Computed values

Crystal & Symmetry & System & Method & Remark & Result \\
\hline
N2H4 adsorbed on Ru(10-15) precovered with 8.9 O per nm² & - & 1.35 nm² cell & optB88-vdW//rev-vdW-DF2 & the same calculation in rev-vdW-DF2 missed its lab check on clean surfaces; the layer rearranges into a higher form than its reference, and a lower one may exist; the search may have missed a lower arrangement of the layer & E$_{ads}$ (negative if bound) -2.23 eV; change in adsorption energy relative to the clean surface (positive = weaker binding) -0.23 eV \\
F/AlN(0001) at θ = 0.75 F per surface Al & - & N atom (bonded to 2 C and Hf, and to Al of the surface; one of 2 alike) of intact adsorbed Hf(NMe2)4, coverage 1.00 per nm² & PBEsol ΔSCF on r2SCAN+rVV10 geometries & its lab check passed, but had no case like this; the slab has an unscreened polarization field; partly dissociated, with a bond stretched by over 18%; the slab's own field lowers the top's lines by roughly 0.55 eV against the substrate's; a bond of the surface opens & N 1s core-level binding energy (CLBE, from the surface's pre-adsorption vacuum level, aligned to one measured peak) 404.74 eV; XPS chemical shift of N 1s from the substrate component 1.27 eV \\
regular arsenic-arsenic bond near the interface of Al$_2$O$_3$ with the arsenic-terminated (001) face of GaAs & - & 1.5 Å into the GaAs from interface 2, the lower As-terminated (001) face of GaAs against Al2O3, total charge 0, reaction: among the atoms of As-As + H2, a step that breaks As-As, As-H, As-H, O-Al and Al-H and forms As-H, As-H and As-H & r2SCAN+rVV10 & one path at one site in one model; a more direct path may be much lower; more than one step, with one saddle converged; not checked against measurements & E$_a$,fwd 0.87 eV; activation energy of the reverse reaction 1.19 eV \\
monoclinic O$_2$Zr & P2$_1$/c & nearest-neighbor F$_{O}$–Y$_{Zr}$ pair, charge -1, spin 1/2, on the O site with 3 Zr at a mean 2.09 Å, about C1 symmetry, nucleus: Zr with 7 O at 2.08 to 2.26 Å, 3.24 Å from the atom with the most spin & DD-PBE0 on HSE06 geometries & not checked against measurements & quadrupole interaction constant eQV_zz/h for zirconium-91 -15.2 MHz \\
hydroxylated wurtzite ZnO(0001) (5.6 bridging OH/nm²) & - & surface Zn atom (bonded to 3 O, and to O of the adsorbate; 1.3 Å below the adsorbate-free surface's top heavy atom) beside the adsorbed product of the step O-ZnEt* + H2O2 → O-Zn(OEt)* + H2O (earlier: ZnEt2 binds at O-H and loses Et as C2H6), coverage 0.92 per nm² & HSE06 ΔSCF on r2SCAN+rVV10 geometries & its lab check passed, but had no case like this; the slab has an unscreened polarization field; the slab's own field lowers the top's lines by roughly 0.2 eV against the substrate's; the product may have lower forms & XPS chemical shift of Zn 2p3/2 from the substrate component 0.26 eV \\
bare (111)-oriented iridium surface & - & ordered monolayer of the thiol C11H24OS (R-SH → RS* + ½ H2, R = 11-hydroxyundecyl) & rev-vdW-DF2 & not checked against measurements; a thicker slab probably binds a little more strongly; a small difference, which magnifies errors & ΔE$_{rxn}$ per additional molecule for a coverage change from 3.93 to 4.49 nm⁻² (exothermic if negative) -2.5 eV; ΔE$_{rxn}$ per additional molecule for a coverage change from 4.49 to 5.24 nm⁻² (exothermic if negative) -1.1 eV \\
initially bare Pd(100), after adsorbing 3.3 Cl per nm² & - & 1.21 nm² cell & r2SCAN+rVV10 & its electronic state is in doubt; r2SCAN+rVV10's magnetism here may be an artefact & ⟨q$_{Bader}$⟩ before modification, surface Pd sites taking up 1 added Cl -0.03 e; mean Bader charge of surface Pd bonded to 1 added Cl, after modification 0.08 e; ⟨d(Pd–Pd)⟩ of the intact back bonds before modification for surface Pd bonded to 1 of the added Cl atoms 2.745 angstrom; mean bond distance from surface Pd carrying 1 added Cl to its back-bonded Pd neighbours, intact bonds, after modification 2.754 angstrom \\
amorphous In-Ga-Zn oxide (In:Ga:Zn = 2:1:3) & - & O atom (bonded to 2 In and 1 Ga at 1.86 to 2.18 Å), defect-free, quenched sample 7 & r2SCAN with semicore states & such values missed their lab check; a learned potential made the glass & ¹⁷O QCC (C_Q) 4.03 MHz \\
Si$_{0.5}$Ge$_{0.5}$(100)-(2×1):H (one H per dimer atom) & - & etch step (*Si)GeH3 + *Ge-H → *Si + *Ge + GeH4(g) (GeH4 leaving, with a neighbour's H; once the site has reacted with 2 H2), at the Ge that starts bonded to H at 1.53, H at 1.53, H at 1.54 and Si at 2.40 Å, whose 2.40 Å bond breaks, 1.22 nm² cell & RPBE//r2SCAN+rVV10 & r2SCAN+rVV10 missed its lab check on desorption; may include the relief of strain in an etched pit; one random arrangement of the alloy & energy of reaction to form the isolated products 0.35 eV; desorption energy of the gas-phase product -0.19 eV \\
amorphous In-Ga-Zn-O (In:Ga:Zn = 3:2:1) & - & O atom (of a hydroxyl; neighbours Zn at 2.03 Å (which has 3 O), In at 2.23 Å (6 O); H at 0.985 Å; 0.98 Å from the defect) at interstitial H (charge +1; as a hydroxyl; nearest metals Zn at 2.4 Å, In at 2.6 Å, Zn at 2.8 Å, Ga at 3.2 Å and Ga at 3.4 Å) & HSE06 ΔSCF on r2SCAN geometries & a learned potential made the glass; without the cell's charged background, about 0.2 eV higher per unit of positive charge & O 1s core-level binding energy shift relative to the O average in the defect-free film 0.90 eV \\
Hf0.5Zr0.5O2/SiO2 on Si(001) & - & O atom (bonded to 1 Zr at 2.07 Å and 2 Hf at 2.17 to 2.19 Å; 4.1 Å from the defect's centre; 4.3 Å into the amorphous Hf0.5Zr0.5O2 from the SiO2/Hf0.5Zr0.5O2 interface nearest the channel's upper face) at interstitial H (charge -1; 4.7 Å into the amorphous Hf0.5Zr0.5O2 from the SiO2/Hf0.5Zr0.5O2 interface nearest the channel's lower face) in a stack & HSE06 & one small model of the interface & q$_{IAO}$(O) in the ground state -0.80 e \\
cleavage of CHOH* into HCO* and H* on Al/Cu-terminated η2-CuAl(001) (setting with b shortest and a longest) & - & - & RPBE//rev-vdW-DF2 & - & E$_{TS}$ − E$_{IS}$, with the adsorbed reactant as initial state 0.67 eV \\
polar orthorhombic Hf$_{0.5}$Zr$_{0.5}$O$_2$ (space group Pca2_1) with 6.25% of the cations replaced by Al and 3.12% by W & - & stress-free, one quasi-random Zr15Hf14Al2WO64 cell, uniform polarization reversal with the polar and spacer layers swapping roles & LDA & the same calculation in r2SCAN+rVV10 missed its lab check; another path to the same state is lower; real films switch at far lower fields & intrinsic coercive field from the maximum slope of the switching path, forward 15.0 MV/cm; intrinsic E$_c$ from the steepest slope of the path (backward) 12.1 MV/cm \\
adlayer of TiCp on Si/Ti-terminated Ti5Si3(0001) & - & 1.44 nm² cell & rev-vdW-DF2 & not checked against measurements; the program warned about an electronic state & mean energy of formation per adsorbate from Ti(s), CH$_4$(g) and H$_2$(g) at 0.7 per nm² 3.22 eV; mean energy of formation per adsorbate from Ti(s), CH$_4$(g) and H$_2$(g) at 1.4 per nm² 3.22 eV; mean energy of formation per adsorbate from Ti(s), CH$_4$(g) and H$_2$(g) at 2.8 per nm² 3.31 eV \\
chlorinated rutile TiO2(110), with 2.6 terminal Cl and 2.6 bridging Cl per nm² & - & O atom (bonded to H and C, and to Ti of the surface; donating an H bond to Cl) of intact adsorbed MeOH, coverage 0.87 per nm² & PBEsol ΔSCF on r2SCAN+rVV10 geometries & not checked against measurements & O 1s core-level shift relative to O bonded to H and C in gas-phase methanol 0.07 eV \\
an In vacancy near the interface of amorphous HfO2 on amorphous In2O3 & - & 3.0 Å into the amorphous In2O3 from interface 1 & HISS & one site in one model; the glass itself may hold the carrier; includes a wider rearrangement of the stack; the same calculation in HSE06 missed its lab check & ε(-1/-3) − E$_{VBM}$, a-In$_2$O$_3$ 2.65 eV \\
substrate-free Hf$_{0.5}$Zr$_{0.5}$O$_2$ film 6 cation layers thick, cut parallel to the (100) plane of the antipolar Pbca crystal & - & indexed on a 10.0 × 5.2 × 5.1 Å cell, Hf and Zr in alternate planes, with 1 NH3 taken up on each face per 27 Å² cell & PBEsol on r2SCAN+rVV10 geometries & not checked against measurements; the bare film is only metastable & mean NH$_3$ uptake energy per molecule, relative to the adsorbate-free film (negative if downhill) -1.498 eV \\
hydroxylated (101) surface of α-cristobalite SiO$_2$, 4.9 OH nm⁻², all single silanols & - & reaction O-Mn(iPr-amd)* + N2H4 → O-Mn(NHNH2)* + HiPr-amd (co-reactant's ligand exchange; following O-H* + Mn(iPr-amd)2 → O-Mn(iPr-amd)* + HiPr-amd; the grafted Mn is bonded to one O and one OH of the surface; iPr-amd = N,N'-diisopropylacetamidinato), 1.63 nm² cell & r2SCAN+rVV10 & - & transition-state interatomic distance of the H–N bond made in the reaction 1.29 angstrom; transition-state interatomic distance of the Mn–N bond made in the reaction 2.11 angstrom; R(N-H) in the transition-state geometry, bond broken 1.29 angstrom; R(Mn-N) in the transition-state geometry, shorter of the two bonds broken 2.06 angstrom; R(Mn-N) in the transition-state geometry, longer of the two bonds broken 3.06 angstrom; lower bound on ν‡ (imaginary mode, absolute value) 914 cm^-1 \\
4H-SiC with SiO$_2$ films on its polar faces & - & C atom (bonded to 4 Si at 1.79 to 1.86 Å; 2.5 Å from the defect's centre; 1.6 Å into the 4H-SiC from the interface at the Si face (0001) of 4H-SiC) at a C dangling bond (backed by three Si, a C adatom over a second-layer C) with N in place of the C (charge -1; spin moment 1 μB; 0.3 Å into the amorphous SiO2 from the interface at the Si face (0001) of 4H-SiC) in a stack & PBEsol ΔSCF on HSE06 geometries & atoms' shifts narrowly missed their lab check; one small model of the interface; the mean of any spin-split line; its carriers may lie in a trap of the stack's own; atoms move off their sites & C 1s chemical shift relative to the same atom in the absence of the defect 0.11 eV \\
stibnite S$_3$Sb$_2$ & - & Zn$_{i}$ center & HSE06 & a further charge may be stable; a lower state may be missing; this method missed its lab check & maximum stable charge state 2 e; minimum stable charge state 0.00 e \\
hydroxylated α-Al2O3(0001), with 15.3 bridging OH per nm² & - & surface O atom (bonded to 2 Al, and to Hf of the adsorbate; accepting an H bond from O; level with the adsorbate-free surface's top heavy atom) beside the adsorbed product of the step O-H* + Hf(NEtMe)4 → O-Hf(NEtMe)3* + HNEtMe, coverage 0.73 per nm² & r2SCAN ΔSCF on r2SCAN+rVV10 geometries & its lab check passed, but had no case like this; the product may have lower forms & XPS chemical shift of O 1s from the substrate component -0.78 eV; initial-state O 1s chemical shift referenced to the substrate signal -0.57 eV; final-state (screening) contribution to the O 1s binding energy shift from the substrate line -0.21 eV \\
amorphous In-Ga oxide (In:Ga = 2:1) & - & Ga atom (bonded to 4 O at 1.83 to 1.89 Å) (the higher in coupling of 2 such), defect-free, quenched sample 3 & r2SCAN with semicore states & such values missed their lab check; a learned potential made the glass & gallium-71 quadrupolar coupling C_Q 17.2 MHz \\
a-In-Ga-O (cation ratio In:Ga = 1:2) & - & In atom (neighbours O at 2.09, 2.15, 2.17, 2.18, 2.20 and 2.30 Å; nearest metal In at 3.04 Å; 4.76 Å from the defect) at an O vacancy (charge +1; the missing O was bonded to 3 Ga; nearest metals Ga at 1.6 Å, Ga at 1.8 Å, Ga at 2.1 Å, In at 3.1 Å and Ga at 3.6 Å) & LAK on r2SCAN geometries & not checked against measurements; a learned potential made the glass; it may ionize in a larger cell; the isotropic part lacks core polarization; this form is never the stable one in HSE06 & a$_{iso}$(¹¹⁵In) 84.0 MHz; ¹¹⁵In A-tensor principal value (smallest by absolute value) 82.0 MHz; ¹¹⁵In hyperfine interaction along the principal axis of second-strongest coupling 83.0 MHz; largest-magnitude principal value of the ¹¹⁵In hyperfine tensor 87.0 MHz \\
pre-reactive complex for the protonolysis reaction TiCl$_4$ + CH$_3$CH$_2$OH → Ti(CH$_3$CH$_2$O)Cl$_3$ + HCl in the gas phase & - & singlet & ωB97X-D3(BJ) & - & r_H–Cl (bond formed during the reaction) 2.58 angstrom; Mayer bond order (MBO) of the H–Cl bond created during the reaction 0.02 \\